MS-PBEl run on orthorhombic SrMg2CrN4(010) surface (Pmn2_1), 11.2 Å film finished: ionization energy = 3.9 eV
HSE06 run on orthorhombic Ti3Ta(100) surface (Imm2), 8.4 Å film finished: calculated band gap = 0.0 eV; vs experimental value: bulk Ti3Ta (phase not stated): band gap = 0 eV (a metal, no gap)
HSE06 run on tetragonal Pd4P(001) surface (I4_1/a), 8.3 Å film finished: work function = 4.5 eV
HSE06 run on La2Si2O7 (P1), N substituting for O (site 11 of 14), 1 in 28 finished: calculated gap between filled and empty levels = 2.849 eV, net spin moment of the cell = 1 μB, largest spin moment on one atom = 0.591 μB
r2SCAN run on TaRhNi4 (F-43m) finished: density of states within about 0.4 eV of the Fermi level = 1.043 states/eV per atom, shear modulus (Hill average) = 123.7 GPa, Young's modulus (Hill average) = 320.3 GPa, elastic constant C11 = 420.4 GPa, elastic constant C12 = 179.2 GPa, elastic constant C44 = 125.9 GPa
r2SCAN run on hexagonal Ta3InB2 (P6_3/mmc) finished: lattice constant a = 3.272 Å, lattice constant c = 19.41 Å
HISS run on triclinic LiZnBO3 (P-1) finished: calculated widest gap near the Fermi level = 6.558 eV, calculated gap between filled and empty levels = 6.558 eV
TM run on Ga5Al3N4P4 (R3m), neutral Ga-on-Al antisite (next to 3 N and 1 P), 48-atom cell, from the pure elements (remark: doubtful: it includes the strain energy of another functional's geometry) finished: formation energy = 1.0 eV
r2SCAN run on monoclinic Nb2Mo3S7Se3 (Cm), neutral S on the Mo site (SMo) (next to 4 S and 2 Se), 45-atom cell, from the pure elements (remark: doubtful: it includes the strain energy of another functional's geometry) finished: formation energy = 5.5 eV
LDA run on tetragonal TiWN(110) surface (I4_1md), 7.4 Å film finished: density of states within about 0.2 eV of the Fermi level = 0.801 states/eV per atom
TASK run on tetragonal LiCuGa2Se4 (I-42m), Te atom occupying a Se lattice site (TeSe), 5% Te finished: calculated widest gap near the Fermi level = 1.322 eV, calculated gap between filled and empty levels = 1.322 eV
HSE06 run on LaRhP (I41md), (110) surface, 5.8 Å film (remark: doubtful: it includes the strain energy of another functional's geometry) finished: surface energy = 1.2 J/m²
PBEsol run on Fe, slab cut parallel to the (0001) plane, about 8 Å thick, with In for the outermost Fe finished: work function = 2.9 eV
MACE-MPA-0 (machine-learned potential) run on orthorhombic V4WRu(100) surface (Cmmm), 8.4 Å film finished: surface energy = 2.6 J/m²
PBEsol run on Rb2H2SeO2Cl4 (Cmc21), F substituting for O (3-fold site), 1 in 8 finished: net spin moment of the cell = 1 μB, largest spin moment on one atom = 0.424 μB
PBEsol run on orthorhombic Fe3PtPd2 (Cmmm), neutral Pd on the Fe site (PdFe) (next to 4 Fe, 6 Pd and 2 Pt), 36-atom cell, from the pure elements finished: formation energy = 0.0 eV
HSE06 run on monoclinic In3GaAl2N4P2 (C2) finished: density of states within about 0.4 eV of the Fermi level = 0.046 states/eV per atom
MACE-MPA-0 (machine-learned potential) run on RuNiSi (Pnma) (remark: without LO-TO splitting) finished: highest zone-center phonon = 347 cm⁻¹
r2SCAN run on tetragonal BaCaTe4(100) surface (P4/nbm), 13.8 Å film finished: surface energy = 0.4 J/m²
HISS run on tetragonal Ba2CuN2 (I4/mmm), neutral B in an interstitial position (B(i)), 25-atom cell finished: density of states within about 0.4 eV of the Fermi level = 0.305 states/eV per atom
PET-MAD-S 1.6+D3(BJ) (machine-learned potential) run on monoclinic InGa2Al3Sb6 (Cm), neutral H in an interstitial position (H(i)), 36-atom cell, from the pure elements finished: formation energy = 1.1 eV
SOGGA run on tetragonal Mg2NiIn8 (P4/mmm) finished: density of states within about 0.4 eV of the Fermi level = 0.421 states/eV per atom
PBEsol run on rhombohedral KPtF6(11-20) surface (R-3), 3.7 Å film finished: density of states within about 0.2 eV of the Fermi level = 1.768 states/eV per atom
r2SCAN+SOC run on monoclinic Ti10VSb5 (C2), neutral Ti monovacancy (v(Ti)) (15-fold site), 32-atom cell, from the pure elements (remark: doubtful: it includes the strain energy of another functional's geometry) finished: formation energy = 1.9 eV